Computed values

amorphous In-Ga oxide (In:Ga = 1:5), metal with a share of the trapped electrons at an O vacancy holding one H (charge -1; with two electrons trapped on metals) by LAK ΔSCF on r2SCAN geometries (remark: not checked against measurements; a learned potential made the glass; without the cell's charged background, about 0.2 eV higher per unit of positive charge; some sites may ionize in a larger cell; some sites aren't minima in HSE06; some sites include a lasting rearrangement of the glass; most sites are probably less stable than at charge +1) → Ga 2p core-level shift (CLS) averaged over 42 Ga sites and referenced to the mean Ga binding energy in the defect-free film -0.64 eV, lowest Ga 2p binding energy shift among 42 Ga sites with respect to the Ga average in the defect-free film -1.52 eV, maximum ΔE_B(Ga 2p) over 42 Ga-occupied sites, referenced to the mean for Ga in the defect-free film -0.16 eV, Ga 2p core-level shift (CLS) averaged over the 25 sites with 3 O as bonded neighbours and referenced to the mean Ga binding energy in the defect-free film -0.65 eV, mean core-level binding-energy shift ΔE_B of Ga 2p (9 sites bonded to 3 O and 1 H, zero at the Ga average of the defect-free film) -0.68 eV, Ga 2p core-level shift (CLS) averaged over the 6 sites with 4 O as bonded neighbours and referenced to the mean Ga binding energy in the defect-free film -0.56 eV
In-Ga-Zn oxide (amorphous, 1:1:2 metal atomic ratio), Ga atom (with a share of the trapped electrons; neighbours O at 1.88, 1.89 and 1.90 Å; nearest metal In at 2.67 Å; 1.61 Å from the defect) at an O vacancy (charge 0; the missing O was bonded to 1 In, 1 Ga and 2 Zn; nearest metals Ga at 1.6 Å, In at 1.6 Å, Zn at 2.7 Å, Zn at 2.9 Å and Ga at 3.1 Å) by r2SCAN ΔSCF (remark: not checked against measurements; a learned potential made the glass) → Ga 2p XPS binding energy shift vs. the mean over Ga atoms in the defect-free film -0.41 eV
zinc-blende GaP, iridium at the gallium position, charge +2, atom: Ga with 4 P at 2.35 to 2.43 Å, 3.9 Å from the defect by PBEsol ΔSCF on r2SCAN geometries (remark: such values missed their lab check, which had only other elements; one k-point can split like atoms by about 0.3 eV) → Ga 2p core-level shift relative to the perfect crystal 0.43 eV
amorphous In-Ga-Zn oxide (In:Ga:Zn = 2:1:1), random atom, defect-free by LAK ΔSCF on r2SCAN geometries (remark: not checked against measurements; a learned potential made the glass) → Ga 2p XPS binding-energy shift from the element's mean in the defect-free film (16-site average) -0.07 eV, XPS binding-energy shift of Ga 2p from the gallium average in the defect-free film (lowest value among 16 sites) -0.48 eV, highest of 16 site-resolved gallium 2p binding-energy shifts, with the gallium mean in the defect-free film taken as zero 0.44 eV, 1σ width of the Ga 2p core-level shift (CLS) distribution for 16 sites 0.25 eV, Ga 2p core-level shift (CLS) averaged over the 10 sites with 4 O as bonded neighbours and referenced to the mean Ga binding energy in the defect-free film -0.09 eV
In-Ga-Zn oxide (amorphous, 10:1:1 metal atomic ratio), Ga atom (with a share of the trapped electrons; neighbours O at 1.86, 1.88 and 1.96 Å; nearest metal In at 2.78 Å; 1.81 Å from the defect) at an O vacancy (charge 0; the missing O was bonded to 2 In and 1 Ga; nearest metals In at 1.7 Å, Ga at 1.8 Å, In at 2.6 Å, Zn at 3.7 Å and Ga at 3.8 Å) by LAK ΔSCF on r2SCAN geometries (remark: not checked against measurements; a learned potential made the glass) → Ga 2p XPS binding energy shift vs. the mean over Ga atoms in the defect-free film 0.14 eV
Ga-Zn-O in the amorphous phase (Ga:Zn at. ratio 2:1), Ga atom (neighbours O at 1.86, 1.87, 1.89 and 2.18 Å; H at 1.72 Å; nearest metal Ga at 2.87 Å; 1.72 Å from the defect) at an O vacancy holding one H (charge -1; as H on metal; the missing O was bonded to 2 Ga and 1 Zn; nearest metals Ga at 1.8 Å, Ga at 1.9 Å, Ga at 3.1 Å, Ga at 3.1 Å and Zn at 3.3 Å) by HSE06 ΔSCF on r2SCAN geometries (remark: not checked against measurements; a learned potential made the glass; metals trap two of the electrons; without the cell's charged background, about 0.2 eV higher per unit of positive charge) → Ga 2p XPS binding energy shift vs. the mean over Ga atoms in the defect-free film 0.51 eV
a-Ga2O3, Ga atom (with a share of the trapped electrons; neighbours O at 1.89, 1.91 and 2.00 Å; nearest metal Ga at 2.54 Å; 1.4 Å from the defect) at an O vacancy (charge 0; the missing O was bonded to 3 Ga; nearest metals Ga at 1.4 Å, Ga at 1.7 Å, Ga at 2.3 Å, Ga at 3.0 Å and Ga at 3.6 Å) by LAK ΔSCF on r2SCAN geometries (remark: not checked against measurements; a learned potential made the glass) → Ga 2p XPS binding energy shift vs. the mean over Ga atoms in the defect-free film -0.54 eV
Ga-Zn-O in the amorphous phase (Ga:Zn at. ratio 1:1), Ga atom (neighbours O at 1.87, 1.88 and 1.90 Å; H at 1.54 Å; nearest metal Zn at 3.08 Å; 1.54 Å from the defect) at an O vacancy holding two H (charge 0; as two H on metals; the missing O was bonded to 2 Ga and 1 Zn; nearest metals Ga at 1.8 Å, Ga at 2.1 Å, Zn at 2.1 Å, Ga at 3.5 Å and Zn at 3.7 Å) by LAK ΔSCF on r2SCAN geometries (remark: not checked against measurements; a learned potential made the glass) → Ga 2p XPS binding energy shift vs. the mean over Ga atoms in the defect-free film 0.11 eV